Simulation summary

ScZrP2 (P4/mmm), (110) surface, 10.5 Å film; LDA+SOC (remark: doubtful: it includes the strain energy of another functional's geometry); surface energy γ: 0.98 J m-2